Computed values

compound	symmetry	case	functional	remark	result
cubic yttrium oxide	Ia-3	native O interstitial, charge 0, atom: O with 1 O at 1.48 Å and 3 Y at 2.21 to 2.43 Å, part of the defect	HSE06 ΔSCF on r2SCAN geometries	such values missed their lab check	O 1s core-level shift relative to the perfect crystal 2.89 eV
amorphous InGaZnO4 with a low mass density of 4.75 g cm⁻³	-	O atom (neighbours Zn at 2.08 Å (which has 4 O), In at 2.08 Å (5 O), In at 2.12 Å (4 O), Ga at 2.12 Å (5 O)), sample 6, generated by quenching, no defect introduced	LAK ΔSCF on r2SCAN geometries	not checked against measurements; a learned potential made the glass	ΔBE(O 1s) relative to the O mean in the defect-free film 0.03 eV